single Li atom on freestanding 1T-PtSe$_2$ monolayer with two Se vacancies at nearest sites on opposite faces by r2SCAN+rVV10 (remark: not checked against measurements; may not be converged) → barrier to pass through the sheet from where it lands 0.94 eV
single Ag atom on free-standing monolayer 1H-WSe$_2$ with a V_WSe6 vacancy complex (one W and its six Se neighbours missing) by r2SCAN+rVV10 (remark: not checked against measurements; the empty opening is metastable; the atom falls into the opening, which then holds it; leaving the opening costs more) → barrier to pass through the sheet from where it lands 0.00 eV
single Al atom on free-standing graphene with a six-atom vacancy (one ring removed) whose 6 edge atoms are each terminated by one F by HSE06+rVV10 on r2SCAN+rVV10 geometries (remark: not checked against measurements; a trap on the path costs more to leave) → barrier to pass through the sheet from where it lands 0.65 eV
one Pd atom on free-standing monolayer 1T-PtS2 with one S vacancy in the upper face by rev-vdW-DF2 on r2SCAN+rVV10 geometries (remark: not checked against measurements) → barrier to pass through the sheet from where it lands (from above) 3.54 eV, barrier to pass through the sheet from where it lands (from below) 2.05 eV